DFT results

r2SCAN gives Ta at the Hf position in tetragonal ordered Hf0.5Ti0.5NiGe2 in P4mm (1 in 4) a lattice constant a of 3.726 Å, a lattice constant c of 8.634 Å, a mean distance from the doped site to its 12 nearest neighbours of 2.840 Å and a change in volume per atom of -1.014 %.
r2SCAN predicts that Ag4SnSb in P4/mmm has a volume of 20.4 Å³ per atom.
r2SCAN+D3(BJ) gives a monoclinic V5Pd(100) slab in C2/m (17.7 Å film) a work function of 3.98 eV.
PBEsol gives trigonal Ni6AuAg3In2 in P3m1 an energy of formation of 0.10 eV per atom.
r2SCAN gives Ca at the Ba position in rhombohedral BaTiO3 (1 in 9) a lattice constant a of 5.653 Å, a lattice constant c of 6.967 Å, a mean distance from the doped site to its 12 nearest neighbours of 2.799 Å and a change in volume per atom of -1.310 %.
r2SCAN+D3(BJ)-ATM predicts that a neutral native Au interstitial in tetragonal Sr8Pd5Au in I-4 (28-atom cell, from the pure elements) (remark: doubtful: the cell, or its vacuum, may be too small for this result) has a defect formation energy of -0.52 eV.
PBEsol gives a tetragonal PtNi4Cu4(100) slab in I4/mmm (11.4 Å film) (remark: doubtful: a missing or small moment may come from starting with too little spin, or none) a density of states within about 0.2 eV of the Fermi level of 1.418 states/eV per atom.
PBEsol gives a neutral Rh-on-Pt antisite defect in tetragonal W3Mo3RhPt in P-4m2 (32-atom cell, from the pure elements) a defect formation energy of 0.68 eV.
r2SCAN predicts that Be substituting for Si (site 1 of 5) in SiC in P3m1 (20% Be) has a lattice constant a of 3.043 Å, a lattice constant c of 12.77 Å, a mean distance from the doped site to its 4 nearest neighbours of 1.931 Å and a change in volume per atom of -0.818 %.
When ZrN (Fm-3m) is measured, the work function is 3.9 eV. HSE06 predicts that a rock salt ZrN(110) slab in Fm-3m (9.7 Å film) has a work function of 2.42 eV.
r2SCAN gives a tetragonal Ti4CuGa5(110) slab in P4/m (8.8 Å film) a mean distance to the nearest neighbour of 2.599 Å, a distance between the film's outermost nuclei of 7.560 Å and a shortest distance between two atoms of 2.486 Å.
PBEsol predicts that a hexagonal Pt2SnBi(11-20) slab in P-6m2 (10.6 Å film) has a work function of 4.49 eV.